DFT results

Within DFT (LDA), SrGeF6 (Fm-3m) is found to have a calculated band gap of 5.96 eV. Within HSE12s, Cu₂SrSiAs (I4mm, no. 107) is found to have a calculated band gap of 0.00 eV.